First-principles data

r2SCAN+rVV10 predicts that bis(cyclopentadienyl)dimethylhafnium adsorbed on a full inhibitor layer of aniline (bound by aniline → C6H6N* + ½ H2; 2.0 per nm²), less one molecule per cell, on W (110), bare (1.48 nm² cell) has a shortest distance from the molecule's C to the surface's W of 2.16 Å, a height of the precursor's Hf above the undisturbed layer's top heavy atom of 1.9 Å and a net Bader charge of the adsorbed molecule of -1.21 e.